First-principles data

At the r2SCAN+rVV10 with HSE06 band edges level, P63/mmc TaS2(0001) on P-3m1 MgI2(0001) (remark: this method failed a lab check: a barrier's change between two metals on one substrate) shows an electron barrier of 3.23 eV and a hole barrier of 0.909 eV.